Sc3RuAg2, (110) thin film, roughly 9 angstroms thick, using the ordered phase's crystallographic axes, outermost silver atoms replaced by magnesium; DFT (r2SCAN); vacuum work function 4.20 eV
NbPdSi in P-62m, (10-10) surface, 3.7 Å film; mBEEF; vacuum work function 4.62 eV
ZrNiSi(100) surface in Imm2, no. 44, 5.9 Å thick layer; MS1; vacuum work function 4.08 eV
ScNiAl2 in Cmcm, (001) surface, 10.0 Å film; DFT (r2SCAN); vacuum work function 4.02 eV